DFT results

CdNaAs(001) slab (space group No. 62), 8.0 Å film
functional: HSE06
calculated direct band gap: 0.651 eV

PbZnTe2 (space group R3m)
functional: sX-LDA
calculated direct band gap: 1.091 eV
harmonic mean of the directional hole effective masses: 0.408 m_e